First-principles data

## HfWO4 (space group P21), +4.5% shear, axes [100] and [010]
revPBE results
remark: doubtful: it includes the strain energy of another functional's geometry
strain-induced change in total energy: 8.359 meV per atom

## Ni12CdAl3 (space group P4/mmm)
PET-OMat-S (machine-learned potential) results
incompressibility: 173 GPa

## Ga2SeS (space group P3m1), +2% uniaxial strain along [1-100]
PBE+D3(BJ) results
strain averaged over the two transverse directions: -0.484 %

## LiLaSn2O6 (space group I-42m)
revPBE results
calculated minimum vertical band gap: 1.989 eV

## In4SbBi3 (space group I4mm)
DFT-PBE results
average volume per atom: 30.7 Å3/atom

## YAgOS (space group R3m)
DFT-PBE results
conduction-band effective mass: 0.27 mₑ

## NbWS2Se2, nanosheet, biaxial strain ε∥ = +1.5%
DFT-PBE results
mean density of states in a window of roughly ±0.2 eV centred on EF: 0.549 states/eV per atom

## AlBN2 (space group P-4m2), biaxial ε∥ = +2%, (100) plane
DFT-r2SCAN results
conduction-band effective mass: 0.40 mₑ